First-principles data

Calculations on tetragonal Ca2 Rh5 Si2 Ti1 in P4/mbm, no. 127 with r²SCAN yield an absorption of a small sphere in water (400 to 700 nm) of 15 μm²/μm³ and an absorption of a small sphere in water (700 to 1350 nm) of 6.5 μm²/μm³. Calculations on Ni9Cu2Ga in P4/mmm with r²SCAN yield an absorption of a small sphere in water (400 to 700 nm) of 18 μm²/μm³ and an absorption of a small sphere in water (700 to 1350 nm) of 3.7 μm²/μm³.